DFT results

formula & symmetry & system & method & remark & result & lab value \\
\hline
InGa$_4$AlSb$_6$ & Pm & - & LDA & - & ρ 5.513 g/cm³; average nearest-neighbor distance 2.635 Å; cell length a 7.504 Å; lattice parameter b 4.355 Å; c-axis length 10.61 Å; angle between the a and c axes of the conventional cell 90.05 deg & - \\
Ga2TeSe & - & sheet & CHGNet 0.3.0 (machine-learned potential) & - & mean in-plane stiffness (2D Young's modulus) 16.67 N/m & - \\
In3Te4 & R-3m & sheet, 2 layers & PBE+D3 & - & electron work function 5.0 eV & - \\
TiO2(B) & C2/m & (100) surface, 5.8 Å film & PBE+U & - & electron affinity 4.3 eV & TiO2 (rutile, P42/mnm): electron affinity = 4 eV \\
AuI & P42/ncm & sheet, 2 layers & PBE+D3(BJ) & - & ionization energy 4.8 eV & - \\
β-GaTe & - & - & r²SCAN+D3(BJ) & doubtful: it includes the strain energy of another functional's geometry & ΔH$_f$ -0.4 eV/atom & GaTe (C2/m): formation enthalpy = -78 kJ/mol (298 K, calorimetry) \\
L12 NbCo$_3$ & Pm$\bar{3}$m & neutral Co on the Nb site ($\mathrm{Co_{Nb}}$), 32-atom cell & PBEsol & - & maximum local spin moment 1.987 Bohr magnetons & - \\
B2 MgLa & - & (110)-oriented surface, 16.8 Å film & PBE & - & surface energy γ 0.8 J/m2 & - \\